First-principles data

Compound; Space group; Case; Method; Remark; Result
Σ7 (321)[-111] symmetric tilt grain boundary in bcc Mo; -; -; r²SCAN; -; minimum Mo–Mo separation 2.50 Å
one N atom replacing one O atom in amorphous In-Ga-Zn oxide (In:Ga:Zn atomic ratio 1:3:2); -; at an O site originally bonded to Ga at 1.85 Å, In at 2.09 Å, In at 2.09 Å, Fermi level at the conduction band minimum, against ½N2 and ½O2; HISS; "a learned potential made the glass; not checked against measurements, and a related check on crystals missed; a single hole may be bound too weakly; one site in one model"; E_f (q = 0) 4.81 eV
Lu5Pb3; P63/mcm; -; r²SCAN; -; "lattice parameter along the a axis 8.804 Å; lattice parameter c 6.442 Å"
CO2 dissociation to CO + O on Ru(0001) with 9.8 preadsorbed CO per nm²; -; 1.02 nm² cell; optB88-vdW//rev-vdW-DF2; "the same calculation in rev-vdW-DF2 missed its lab check on clean surfaces' barriers; the barrier may be too high, as the path starts above the reactants' lowest state; it binds differently on the clean surface"; change in transition-state energy from the clean surface, with both energies relative to the gas 0.46 eV
gas-phase dissociative ionization e⁻ + Ta(NtBu)(NEtMe)3 → Ta(NtBu)(NEtMe)2 + NEtMe⁺ (rearranged) + 2 e⁻; -; -; r2SCAN-D4//ωB97X-D3(BJ); not checked against measurements; thermochemical threshold at 0 K 9.11 eV
w-CoO(0001) with a bridging OH density of 5.7 × 10¹⁴ cm⁻² (Co native oxide model); -; "reaction [C2H3O2]* + MoO2Cl2 → Cl* + [C2H3O2]MoO2Cl* at a full inhibitor layer of acetic acid (bound by AcOH + OH* → C2H3O2* + H2O; 5.7 per nm²), 1.40 nm² cell"; rev-vdW-DF2//r2SCAN+rVV10; "not checked against measurements; from a constrained structure, not a true saddle; this method nearly closes the oxide's gap"; transition-state energy relative to the separated reactants -0.30 eV
Ru4Sb12Sr; Im-3; r2SCAN structure; r2SCAN with spin–orbit coupling + Boltzmann transport with a constant mean free path; not checked against measurements; "transverse orbital magnetoresistance ratio averaged over three axes for field times mean free path of 100 T nm 2.8 %; transverse orbital magnetoresistance ratio averaged over three axes for field times mean free path of 1000 T nm 73 %; ordinary (orbital) longitudinal magnetoresistance averaged over three axes at a field–mean-free-path product of 100 T nm 1.1 %; ordinary (orbital) longitudinal magnetoresistance averaged over three axes at a field–mean-free-path product of 1000 T nm 17 %"
an adlayer of SiCl on Rh(111); -; 1.01 nm² cell; RPBE//rev-vdW-DF2; -; "integral formation energy per adsorbate at 7.9 nm⁻² coverage, vs. SiH4(g), HCl(g) and H2(g) -2.11 eV; integral formation energy per adsorbate at 8.9 nm⁻² coverage, vs. SiH4(g), HCl(g) and H2(g) -1.91 eV; integral formation energy per adsorbate at 9.9 nm⁻² coverage, vs. SiH4(g), HCl(g) and H2(g) -1.61 eV"
calcium–osmium neutral-atom pair in isolation; -; lowest electronic state found, relative to the separate atoms; scalar-relativistic r2SCAN; not checked against measurements; "two-body interaction energy at 0.7 Å separation 642.9 eV; two-body interaction energy at 0.8 Å separation 375.9 eV; two-body interaction energy at 0.9 Å separation 223.2 eV"
clean monoclinic HfO2(-111) surface; -; Si atom (bonded to 2 N and 2 C) of intact adsorbed SiMe2(NMe2)2, coverage 0.76 per nm²; r2SCAN ΔSCF on r2SCAN+rVV10 geometries; "not checked against measurements; at best metastable, as a reacted form is lower"; "Si 2p3/2 core-level shift (CLS) referenced to Si with 2 N and 2 C bonded neighbours in an isolated SiMe2(NMe2)2 molecule 0.83 eV; initial-state part of the Si 2p3/2 shift (relative to Si bonded to 2 N and 2 C in gaseous SiMe2(NMe2)2) 1.92 eV; final-state (screening) part of the Si 2p3/2 shift (relative to Si bonded to 2 N and 2 C in gaseous SiMe2(NMe2)2) -1.09 eV"
pristine (110) facet of Ta; -; ordered monolayer of the thiol C8H18S (R-SH → RS* + ½ H2, R = octyl), 3.72 molecules per nm², 2 per cell; rev-vdW-DF2; not checked against measurements; "ΔE_rxn per molecule (vs uncoated surface + gas, negative if favourable) -3.40 eV; ΔE_rxn per unit area (vs uncoated surface + gas, negative if exothermic) -12.7 eV/nm²; work function of the surface without the monolayer 4.99 eV"
AlFI3 adsorbed on Al-terminated γ-TiAl(110); -; -; RPBE//rev-vdW-DF2; the same calculation in rev-vdW-DF2 missed its lab check; formation energy relative to Al(s), HF(g), HI(g) and H2(g) -5.14 eV
amorphous HfSiO4; -; reaction Si-O + H2O → Si-OH + H-O of one molecule with one Si-O bond, at one 1.65 Å bond picked for a low transition state, with the attacked Si bonded to 4 O, and the leaving O to 1 Si and 2 Hf at angles of 102° and 127° to the bond; transition-state theory on r2SCAN+rVV10; "not checked against measurements; a learned potential made the glass; other bonds change too; may be several orders of magnitude too high; the search is unsure in glasses with a metal; the highest of 2 saddles; includes the molecule's move from another atom, where it may react more easily; rough, as the saddle's unstable mode wasn't resolved; the attacked bond doesn't fully break; a higher saddle may lie on the way; no tunnelling or back reaction"; log10 of the first-order rate constant in s⁻¹ at 25 °C for a molecule adjacent to the bond 7.0
a-Si3N4 with 4.3 NH2/nm² and 4.3 NH/nm²; -; "reaction N-H* + Hf(NMe2)4 → N-Hf(NMe2)3* + HNMe2 (Hf(NMe2)4 = tetrakis(dimethylamido)hafnium) at a full inhibitor layer of hexafluoroacetylacetone (enol) (bound by Hhfac + NH2* → C5HO2F6* + NH3; 1.7 per nm²), less one molecule per cell,, 1.16 nm² cell"; r2SCAN+rVV10; "one patch of a glass that a learned potential made; the slab has a lower form"; "QTAIM charge of the reacting H atom at the transition state 0.48 e; QTAIM charge of the reacting Hf atom at the transition state 2.44 e"
gaseous Al(iBu)3; -; name: triisobutylaluminium (TIBA); ωB97X-D3(BJ); -; zero-point vibrational energy 9.966 eV
freestanding 1T-ZrSe2 monolayer with one Se vacancy; -; -; HSE; such sites, shapes and spins missed their lab check; total spin magnetization for charge state +2 0.0 μ_B
gaseous Rh(CO)3⁺; -; cation of: tricarbonylrhodium; ωB97M-V//ωB97X-D3(BJ); -; spin multiplicity of the lowest electronic state 1
gas-phase ion-pair formation e⁻ + Me2S2 → SMe⁺ + SMe⁻ + e⁻; -; parent molecule: dimethyl disulfide; CCSD(T)//ωB97X-D3(BJ); not checked against measurements; thermochemical threshold at 0 K 10.11 eV
NiSi(111) slab with Ni/Si termination and a CH3C adsorbate layer; -; 1.16 nm² cell; rev-vdW-DF2; "not checked against measurements; the surface itself rearranges; at best metastable in rev-vdW-DF2; a forced packing, past saturation"; average formation energy per adsorbed species at 11.2 per square nanometre, relative to CH4 and H2 in the gas phase 2.72 eV
4H-carborundum; -; O_{i}–V_{Si}, 4H polytype, charge +1, spin 1/2, on the hexagonal site of Si, about Cs symmetry, nucleus: O with 3 C at 1.65 to 1.66 Å, part of the defect, 2.6 Å from the atom with the most spin; r2SCAN on HSE06 geometries; a lower, rearranged state exists; "e²qQ/h for ¹⁷O 14.6 MHz; Voronoi atomic spin population ρ 0.043 electrons"
Si(001)-(2×1) surface terminated with hydrogen except at the reaction site; -; "band of the bend of GeH bonded to Ge and two Si (4 modes per cell) at the reacting site after the step Cl* + H* → HCl(g) (with one atom from each of two neighbouring top atoms that aren't dimerised (GeH-Cl and GeH-H); each site atom also has an outer H), 2.4 nm² cell"; GGA-PBEsol; "not checked against measurements; the product may have lower forms; rough, from few k-points"; IR band intensity per simulation cell (sum over both field directions parallel to the surface) 1300 km/mol
ZrO2 (polar orthorhombic Pca2₁) doped with Sc on 6.25% of the cation sublattice and charge-balanced by vacancies on 1.56% of O sites; -; (111) film at -2% biaxial strain, one quasi-random Zr30Sc2O63 cell, uniform polarization reversal with the polar and spacer layers swapping roles; GGA-PBEsol; not checked against measurements; "ΔEsw (switching barrier) 36.6 meV per formula unit; ΔE between final and initial polarization states, E_final − E_initial, with dopants kept on their original sites 18.8 meV per formula unit; c-axis spontaneous polarization, half the polarization change on switching 54.9 μC cm⁻²"
[ZrCl(OH)2(H2O)3]⁺(aq); -; distorted octahedral, singlet; B3LYP-D4/C-PCM with no outer waters; -; "bond length r(O-H) at the H bearing the most positive charge 0.972 Å; zero-point energy (ZPE) 254.7 kJ/mol; coordination number of zirconium 6"
gaseous pyrrole; -; -; CCSD(T)//ωB97X-D3(BJ); -; "vertical ionisation energy (VIE) 8.41 eV; first adiabatic ionization energy 8.18 eV"
zinc-blende InP; F-43m; vacancy of In next to a vacancy of P, charge +1, spin 1/2, about Cs symmetry, nucleus: In with 4 P at 2.54 to 2.57 Å, 2.56 Å from the atom with the most spin; r2SCAN on HSE06 geometries; "the isotropic part lacks core polarization; in a test radical the isotropic part was over 25% off the all-electron value"; "isotropic part of the ¹¹⁵In hyperfine interaction -87.8 MHz; anisotropic ¹¹⁵In hyperfine interaction constant b (A∥ = a + 2b) -1.98 MHz"
hydroxylated (0001) surface of α-quartz SiO2 (geminal silanols, 9.7 OH/nm²); -; ordered monolayer of the aminosilane C10H17NSi (O-H* + R-SiMe2(NMe2) → O-SiMe2R* + HNMe2, R = phenyl); optB88-vdW on rev-vdW-DF2 geometries; "not checked against measurements; a small difference, which magnifies errors; at one density or more, includes a rearrangement of the surface"; differential reaction energy per molecule from 2.44 to 3.25 molecules/nm² (negative = favorable) 1.2 eV
adsorbed HfI on the silicon-terminated (210) surface of HfSi (indexed with b < c < a); -; -; rev-vdW-DF2; -; "net charge of the adsorbed species by Bader analysis 0.30 e; work function change upon adsorption at one adsorbate per 1.07 nm² -0.28 eV; highest adsorbate normal-mode frequency (harmonic approximation) 169 1/cm"
*TaBr4 → *TaBr3 + *Br on Al3Ta(110) (Al-terminated); -; -; harmonic transition-state theory on rev-vdW-DF2; this method missed its lab check on barriers; "log10 of the forward rate constant in s⁻¹ at 200 °C 9.2; log10 of the forward rate constant in s⁻¹ at 300 °C 9.8; log10 of the forward rate constant in s⁻¹ at 400 °C 10.3; log10 of the backward rate constant in site⁻¹ s⁻¹ at 300 °C and unit coverages 8.3"
gaseous TaCl3(NMe2)⁻; -; singlet, anion of: trichloro(dimethylamido)tantalum; ωB97X-D3(BJ); a ground state's spin is unsure; "center-to-ligand d_min(Ta–Cl) 2.374 Å; longest Ta–Cl distance from the central atom to a ligand 2.395 Å; R_Ta–N 1.958 Å; smallest angle subtended at tantalum by two bonded chlorine atoms 93 deg; largest chlorine–tantalum–chlorine bond angle 156 deg; smallest ∠(Cl–Ta–N) 94 deg"
clean RuAl(110); -; "surface Ru atom (bonded to 6 Al and 4 Ru, and to Mg of the adsorbate; level with the adsorbate-free surface's top heavy atom; one of 2 alike) beside reacted MgCp2 (split into C5H5Mg (on Al and Ru) and C5H5 (on Ru)), coverage 1.00 per nm²"; r2SCAN ΔSCF on r2SCAN+rVV10 geometries; "its lab check passed, but had no case like this; other products may be lower"; "EB(Ru 3d5/2) − EB(substrate Ru 3d5/2) -0.14 eV; initial-state Ru 3d5/2 chemical shift referenced to the substrate signal -0.01 eV; final-state (screening) contribution to the Ru 3d5/2 binding energy shift from the substrate line -0.13 eV"
aqueous cleavage of the Sn-O bond of Sn(CH3)(OH)2-OSn(OH)2CH3 (a cluster model of a tin-oxo resist) by H2PO4⁻; -; 3 further explicit waters, etchant at 1 mol/L, a path on which the metal first binds the new group; PBE0-D3(BJ)/SMD//B3LYP-D4; "this method missed its lab check; the change with temperature is unreliable; the metal has fewer neighbors than in many solids, so may react far more easily than its film; the metal may hold too few waters; ωB97M-V's barriers on metals are below measured ones; forms with a further bridge, which can be much lower, were left out"; "lg(k/s⁻¹) per bond from Eyring theory at 80 °C and c(etchant) = 1 mol/L 8.1; lg(k/s⁻¹) per bond from Eyring theory at 160 °C and c(etchant) = 1 mol/L 9.1"
the second transition state in the aqueous cleavage of the Si-N bond of Si(OH)3-NHSiF3 (a cluster model of silicon nitride) by water; -; "3 further explicit waters, in pure water, associative path; at this point: Si-N breaks and H transfer"; B3LYP-D4/C-PCM; -; "Si–N distance to the leaving group 1.977 Å; imaginary frequency magnitude 661 1/cm"